Crystal & System & Method & Remark & Ea(molecular desorption, 250 °C) in the Arrhenius rate law [eV] & log10[k_des,mol (s⁻¹)] at 150 °C & log10[k_des,mol (s⁻¹)] at 250 °C \\
\hline
methylated a-SiO2 representing SiOCH, with surface densities of 2.8 nm⁻² for Si-CH3 and 1.4 nm⁻² for OH & dicarbonyl(cyclopentadienyl)cobalt adsorbed on a full inhibitor layer of bis(dimethylamino)dimethylsilane (bound by SiMe2(NMe2)2 + H* → SiC4H12N* + C2H7N; 0.7 per nm²), supercell area of 1.45 nm² & transition-state theory on HSE06-D3(BJ)//r²SCAN+rVV10 & not checked against measurements; one patch of a glass that a learned potential made; the slab may have a lower form; with estimated vibrations & 0.50 & 11.2 & 12.4 \\